Calculated properties

crystal; system; functional; remark; result
Ti substituting for Mo at the (112)[1-10] symmetric tilt grain boundary in C11b MoSi2; 2.44 solute atoms per nm²; r²SCAN; -; "closest Ti-Si approach 2.58 angstrom; q_Bader(Ti solute) 1.31 e; extra boundary-normal displacement of the grains compared with the clean boundary (positive = expansion) 0.05 angstrom"
trigonal tellurium; oxygen interstitial (O_i), Δμi = 0 for all elements, relative to the elemental phases; r2SCAN+rVV10 with HSE06 band edges; "an unsure finite-size correction; a lower state may be missing; not checked against measurements"; "formation energy ΔEf with the Fermi level at the center of the bandgap -0.46 eV; most stable charge state with the Fermi level at midgap 0.00 e"
a-In–Ga–Zn–O with cation ratio In:Ga:Zn = 4:2:3; "O atom (bonded to 1 In and 2 Ga; 2.47 Å from the defect) at interstitial H (charge -1; as H on metal; nearest metals In at 1.9 Å, Ga at 2.0 Å, Ga at 2.1 Å, Ga at 2.8 Å and Zn at 3.4 Å)"; HSE06 on r2SCAN geometries; "such values missed their lab check; a learned potential made the glass; usually not the lowest form at this charge"; ¹⁷O NMR quadrupolar coupling parameter C_Q 5.73 MHz
Hf0.5Zr0.5O2 in the polar orthorhombic Pca2_1 structure with La replacing 6.25% and Si replacing 3.12% of the cations, charge-balanced by vacancies on 1.56% of the O sites; cell and ions relaxed to zero stress, single Zr15Hf14La2SiO63 SQS cell; r2SCAN+rVV10; -; "average Bader charge of La 2.15 e; average Bader charge of Hf 2.72 e; average Bader charge of Zr 2.69 e; average Bader charge of Si 3.28 e; average Bader charge of O -1.37 e"
TiN(001)/m-HfO2(010)/TiN(001) (+7.5 O/nm²); "O atom (bonded to 4 Hf at 2.06 to 2.81 Å; 4.6 Å into the monoclinic HfO2(010) from the electrode's outer plane) in a stack"; PBEsol ΔSCF on r2SCAN geometries; "atoms' shifts narrowly missed their lab check; one small model of the interface; the oxide's binding energies are probably too high"; EB(O 1s) relative to EF, calibrated to one measured peak 530.67 eV
gas-phase ion-pair formation e⁻ + PH(NMe2) → P(NMe2)⁺ + H⁻ + e⁻; -; r2SCAN-D4//ωB97X-D3(BJ); not checked against measurements; thermochemical threshold Eth(0 K) 9.32 eV
F⁻-induced Hf–O bond scission in the HfO2 model cluster Hf(OH)3-OHf(OH)3 in water; 1 further explicit water, etchant at 1 mol/L, a path on which the metal first binds the new group; PBE0-D3(BJ)/SMD//B3LYP-D4; "this method missed its lab check; the change with temperature is unreliable; the metal has fewer neighbors than in many solids, so may react far more easily than its film; the metal may hold too few waters; with so few waters the separated reactants lie too high, so the etchant seems too reactive; ωB97M-V's barriers on metals are below measured ones; forms with a further bridge, which can be much lower, were left out"; log10 of the Eyring rate constant per bond (s⁻¹) at 80 °C and 1 M etchant 3.7
reaction RhCl(CO)2* + H* → Rh(CO)2* + HCl* on the Rh(211) surface; -; rev-vdW-DF2; "this method missed its lab check; probably too high; no saddle, and the path may rise further; a reactant or product has no intact minimum"; top of the proposed energy profile, referenced to the individually adsorbed reactants 1.95 eV